HSE06 on r²SCAN+rVV10 geometries gives a free-standing (010) film of 6 cation layers cut from polar orthorhombic (Pca21) ZrO2 (polar axis c, with 4 H2O taken up on each face per 27 Å² cell) (remark: this method missed its lab check; some molecules are loosely bound and turn easily; sensitive to the arrangement of H; the k-mesh can miss a band edge) a depth of the bulk valence band maximum below the higher of the two surface vacuum levels of 8.57 eV and an IP (bulk VBM, lower-vacuum-level side) of 7.04 eV.
r²SCAN+rVV10 predicts that an isolated slab with 12 metal-atom layers built from bulk P42/nmc Hf0.5Zr0.5O2 in the (100) orientation (indexed on a 3.6 × 3.6 × 5.2 Å cell, Hf and Zr in alternate planes, bare) (remark: the same calculation in HSE06 missed its lab check; it may have no barrier to the lower form; only metastable; the k-mesh can miss a band edge) has a depth of the bulk valence band maximum below the higher of the two surface vacuum levels of 7.05 eV and an IP (bulk VBM, lower-vacuum-level side) of 6.21 eV.
r²SCAN+rVV10 gives a slab model of the orthorhombic Pca21 HfO2 (111) surface (free-standing, 8 cation layers) (polar axis c, with 4 H2O taken up on each face per 45 Å² cell) (remark: not checked against measurements; some molecules are loosely bound and turn easily; sensitive to the arrangement of H; the k-mesh can miss a band edge) a surface ionization energy at the positive end of the polarization of 2.86 eV, an ionization potential of the negatively polarized surface of 6.04 eV, an E_ea (positively polarised face) of 0.93 eV, a χ (P⁻ surface) of 4.11 eV and a calculated E_g (counting any surface states) of 1.93 eV.